Calculated properties

crystal; space group; system; theory; remark; result
SnPtS2Se2; P2/m, #10; -; PBE+D3(BJ); -; softest optical mode frequency at q = 0 (negative if unstable) 92.66 1/cm
Ti3NbSi8; Amm2; -; SevenNet-0 (machine-learned potential); -; softest optical mode frequency at q = 0 (negative if unstable) 96.35 1/cm
InGaAl2O6; Cm, #8; -1% biaxial strain in the (010) plane; GGA-PBEsol; -; softest optical mode frequency at q = 0 (negative if unstable) 96.85 1/cm
TaWRh6; P4/mmm, #123; -; GGA-PBE; -; softest optical mode frequency at q = 0 (negative if unstable) 99.49 1/cm
KAg2PS4; I-42m, #121; -; GGA-PBEsol; -; "softest optical mode frequency at q = 0 (negative if unstable) 28.43 1/cm; ⟨ε∞⟩ 6.273; long-wavelength index of refraction (isotropic average) 2.505"
Pb2CGe; P-4m2, #115; -; PET-OMat-S (machine-learned potential); -; softest optical mode frequency at q = 0 (negative if unstable) 59.94 1/cm
InGaAl8P10; Cm, #8; -; PET-MAD-S 1.6 (machine-learned potential); -; softest optical mode frequency at q = 0 (negative if unstable) 64.88 1/cm
InAuSb2; P3m1, #156; on the lattice of InGaSb2; GGA-PBE; -; softest optical mode frequency at q = 0 (negative if unstable) 20.79 1/cm
ordered InP0.5As0.5; P-4m2, #115; -; GFN1-xTB (tight binding); -; softest optical mode frequency at q = 0 (negative if unstable) 33.31 1/cm
4H-gold; -; -; PET-OMat-S (machine-learned potential); -; softest optical mode frequency at q = 0 (negative if unstable) 20.67 1/cm
CoFe3; P4/mmm, #123; -; MACE-MPA-0 (machine-learned potential); -; softest optical mode frequency at q = 0 (negative if unstable) 174.8 1/cm
WC-type NbN; P-6m2; -; GGA-PBE; -; softest optical mode frequency at q = 0 (negative if unstable) 503.7 1/cm
boron thiophosphate (BPS4); I222, #23; +3.6% biaxial strain in the (001) plane, other dimensions held; PBEsol+D3; -; softest optical mode frequency at q = 0 (negative if unstable) 80.84 1/cm
Hf2ZrS6; R-3, #148; -1% biaxial strain in the (0001) plane; vdW-DF-cx; -; softest optical mode frequency at q = 0 (negative if unstable) 55.17 1/cm
alpha-cristobalite germania; -; -; PET-OMat-S (machine-learned potential); -; softest optical mode frequency at q = 0 (negative if unstable) 57.01 1/cm
alpha-lead(IV) oxide; -; -1% biaxial strain in the (100) plane; DFT-LDA; doubtful: it relaxed to a cell whose proportions differ from the given one's by over 8%; softest optical mode frequency at q = 0 (negative if unstable) 39.17 1/cm
BaSnS3; P3m1, #156; -; optB88-vdW; -; softest optical mode frequency at q = 0 (negative if unstable) 38.31 1/cm
Na4SSe; P4/mmm; -2% biaxial strain in the (001) plane; GGA-PBEsol; -; softest optical mode frequency at q = 0 (negative if unstable) 112.9 1/cm
Si2CO6; C222, #21; -; GGA-PBEsol; -; softest optical mode frequency at q = 0 (negative if unstable) -145.5 1/cm
NaBiHf2O6; P4mm; -; MACE-MPA-0+D3(BJ) (machine-learned potential); -; softest optical mode frequency at q = 0 (negative if unstable) -40.21 1/cm
TaNbN2; I41/amd; -; MACE-MPA-0 (machine-learned potential); -; softest optical mode frequency at q = 0 (negative if unstable) -190.6 1/cm
KLaCr2O6; P4/mmm; at 4 GPa; GGA-PBE; -; softest optical mode frequency at q = 0 (negative if unstable) 118.6 1/cm
D022 MoAl3; -; -; rev-vdW-DF2; -; softest optical mode frequency at q = 0 (negative if unstable) 192.3 1/cm
Sc2AlN3; P-3m1; at 3 GPa; GGA-PBEsol; -; softest optical mode frequency at q = 0 (negative if unstable) 194.8 1/cm